DFT results

compound	system	theory	surface energy per unit area [J/m²]	experiment
3C-Ag(311)	12.2 Å thick layer	EAM (force field)	0.76	Ag (Fm-3m): mean surface energy = 1.14 J/m²